{"compound": "Ni2Ge", "space_group": "P-62m", "system": "+2% biaxial strain in the (0001) plane", "method": "PET-OMat-S (machine-learned potential)", "strain-induced change in total energy [meV per atom]": 5.113, "mean in-plane stress σ_∥ (positive = tensile) [GPa]": 3.648}
{"compound": "Rh6TiHf", "space_group": "P4/mmm", "system": "-2.4% (001) biaxial strain", "method": "DFT-PBEsol", "remark": "doubtful", "strain-induced change in total energy [meV per atom]": 20.25}
{"compound": "monoclinic Pt3Si", "system": "-2% (100) biaxial strain", "method": "PET-OMat-S (machine-learned potential)", "strain-induced change in total energy [meV per atom]": 9.717, "mean in-plane stress σ_∥ (positive = tensile) [GPa]": -4.876}
{"compound": "ZnHg4Se4Te", "space_group": "Imm2", "system": "+1% (001) biaxial strain", "method": "DFT-PBEsol", "strain-induced change in total energy [meV per atom]": 0.742, "mean in-plane stress σ_∥ (positive = tensile) [GPa]": 0.429}